Simulation summary

When an O atom (bonded to 1 Ga and 2 Zn; 2.94 Å from the defect) at an O vacancy with one H 2.8 Å away (charge -1; as H on metal; the missing O was bonded to 2 Ga and 1 Zn; the metals nearest to the vacant site are Ga at 1.5 Å, Ga at 1.5 Å, Zn at 2.6 Å, Ga at 3.5 Å and Zn at 3.5 Å) in amorphous Ga-Zn oxide (Ga:Zn = 2:1) is calculated with HSE06 on r²SCAN geometries (remark: such values missed their lab check; a learned potential made the glass; metals trap two of the electrons), the ¹⁷O QCC (C_Q) is 4.79 MHz.
When C on N's site next to Sc on Al's site in wurtzite AlN (space group P63mc) (in its lowest form at each charge) is calculated with HSE06 (remark: not checked against measurements), the lowest diagonal component of the elastic dipole tensor in its principal axes, for charge state +3 and a Fermi level at the valence band edge (positive if it swells the crystal) is 10.2 eV, the intermediate principal value of the elastic dipole tensor (positive = expansive) for charge state +3, Fermi level at the VBM is 11.6 eV and the maximum principal elastic dipole, charge +3, E_F − E_VBM = 0 (positive for expansion) is 35.6 eV.
When the point defect Al_Zn in zinc blende ZnSe (space group F4̄3m, cubic) (charge +1, atom: Zn with 4 Se at 2.44 to 2.51 Å, 4.0 Å from the defect) is calculated with r²SCAN ΔSCF (remark: such values missed their lab check, which had only other elements), the Zn 2p XPS chemical shift relative to the defect-free host is 0.40 eV, the initial-state contribution to the Zn 2p core-level shift relative to the perfect crystal is 0.39 eV and the ΔE_B(Zn 2p) due to final-state effects (vs. the pristine host) is 0.01 eV.
When a free-standing 3.94 nm thick (0001) film of Ti (space group P63/mmc) (17 atomic layers, 300 K, current along [1-100]) is calculated with r²SCAN (remark: not checked against measurements; magnetic here, unlike the bulk, perhaps spuriously; functionals differ widely on its moments), the Sharvin conductance per width G_Sh/W at a Fermi-level offset of -0.2 eV is 26.1 G₀/nm, the Sharvin conductance per width G_Sh/W at a Fermi-level offset of -0.1 eV is 26.9 G₀/nm, the Sharvin conductance per width G_Sh/W at a Fermi-level offset of +0.1 eV is 33.6 G₀/nm and the Sharvin conductance per width G_Sh/W at a Fermi-level offset of +0.2 eV is 43.4 G₀/nm.
When interstitial-type O defect near the boundary of non-crystalline Al₂O₃ on non-crystalline SiO₂ (depth 3.4 Å in amorphous Al₂O₃ measured from interface 1, bonds to 1 O and 1 Si in the +1 charge state and to 2 Si in the -2 state) is calculated with HISS (remark: one site in one model; includes a wider rearrangement of the stack; the defect moves or rebonds away from this site; not converged with the cell's size; an unsure charge correction; the same calculation in HSE06 missed its lab check), the (0/-2) charge transition level above the VBM of amorphous Al₂O₃ is 2.16 eV.
When the etch step (*Ge)2(*GeH)Ge(OH) + HF(g) → (*Ge)2(*GeH)GeF + H2O(g) (HF replacing OH) on (100)-oriented germanium (2×1 surface, 1 OH + 1 H on each dimer, all OH on one side of the dimer row) (reacting Ge with initial Ge–O 1.80 Å and Ge–Ge 2.44, 2.45, 2.52 Å, 1.80 Å bond cleaved, 1.28 nm² supercell) is calculated with RPBE//r²SCAN+rVV10 (remark: not checked against measurements), the reactant adsorption energy (negative if bound) is -0.51 eV, the ΣE(isolated products) − ΣE(isolated reactants) is -0.35 eV, the energy of reaction from infinitely separated reactants to surface-bound products prior to desorption is -0.47 eV and the E_des of the gaseous product is 0.12 eV.
We ran TASK on r²SCAN geometries on Be-doped GaSb (F-43m, 5.5×10²⁰ cm⁻³, 3.12% of Ga sites substituted) (neutral dopant repeated periodically, cell clamped at the dopant-free r2SCAN+rVV10 lattice, SO coupling ignored) (remark: not checked against measurements) and found that its hole Fermi energy measured down from the top of the valence band is 0.267 eV and its E_C − E_F is 1.202 eV.
We ran r²SCAN on HSE06 geometries on the (N_O–N_O) defect complex in θ-Al₂O₃ (space group C2/m, monoclinic) (charge +1, spin 1/2, on the O site with 3 Al at a mean 1.79 Å and the O site with 3 Al at a mean 1.79 Å, about C2h symmetry, nucleus: N with 1 N at 1.39 Å and 3 Al at 1.99 to 2.04 Å, part of the defect and with the most spin, mean of 2 alike) (remark: this charge is never the stable one; in a test radical the isotropic part was over 25% off the all-electron value) and found that its ¹⁴N isotropic hyperfine coupling constant is 21.0 MHz and its dipolar hyperfine coupling T of ¹⁴N (A∥ = A_iso + 2T) is 21.1 MHz.